| Formula | Symmetry | Case | Functional | Result |
|---|---|---|---|---|
| chalcopyrite zinc germanium nitride | - | +0.5% biaxial strain in the (001) plane | LDA | energy difference ΔE with respect to the unstrained lattice 0.417 meV/atom; average in-plane stress (σxx + σyy)/2 (tensile > 0) 1.194 GPa |
| In3GaAl2N6 | P3m1 | -2.4% biaxial strain in the (0001) plane | r2SCAN+D3(BJ)-ATM | energy difference ΔE with respect to the unstrained lattice 16.08 meV/atom; average in-plane stress (σxx + σyy)/2 (tensile > 0) -8.547 GPa |
| VInSe2 | P-6m2, No. 187 | +0.75% shear strain between [0001] and [1-100] | MACE-MPA-0 (machine-learned potential) | energy difference ΔE with respect to the unstrained lattice 0.032 meV/atom; τ_shear 0.058 GPa |
| InS (indium monosulfide) | R3m, No. 160 | -2.4% biaxial strain in the (0001) plane | BEEF-vdW | energy difference ΔE with respect to the unstrained lattice 9.262 meV/atom; average in-plane stress (σxx + σyy)/2 (tensile > 0) -2.159 GPa |
| AlB2N3 | I-4m2, No. 119 | +1% biaxial strain in the (001) plane | SOGGA | energy difference ΔE with respect to the unstrained lattice 2.577 meV/atom; average in-plane stress (σxx + σyy)/2 (tensile > 0) 5.906 GPa |
| alpha-Ti | P63/mmc | +1.5% biaxial strain in the (10-10) plane, other dimensions held | spline MEAM (force field) | energy difference ΔE with respect to the unstrained lattice 5.917 meV/atom; average in-plane stress (σxx + σyy)/2 (tensile > 0) 3.491 GPa |
| AlIn3ScN5 | R3m, No. 160 | +3% uniaxial strain along [1-100] | r2SCAN | energy difference ΔE with respect to the unstrained lattice 6.506 meV/atom; longitudinal stress in uniaxial tension (+) or compression (−) 4.923 GPa |
| delafossite CuLaO2 | R-3m, No. 166 | +1% uniaxial strain along [11-20] | MS1 | energy difference ΔE with respect to the unstrained lattice 0.635 meV/atom; longitudinal stress in uniaxial tension (+) or compression (−) 1.199 GPa |